PBE0 gives Ca$_{2}$ScNbO$_{6}$ in P4/mmm (using the Pb$_{2}$ScNbO$_{6}$ cell parameters) a calculated direct band gap of 3.495 eV.

HSE06 hybrid DFT gives zirconium chloride (ZrCl$_{4}$) in P2/c (sheared by +2.4% between the [001] and [010] axes) a calculated direct band gap of 4.875 eV.

HSE06@PBE predicts that Al2SeS in P3m1 (+4.5% biaxial strain in the (0001) plane, other dimensions held) has a calculated energy gap of 1.86 eV.

r2SCAN meta-GGA predicts that scandium orthoaluminate (ScAlO$_{3}$) in R3m has an enthalpy of formation of -3.31 eV atom⁻¹.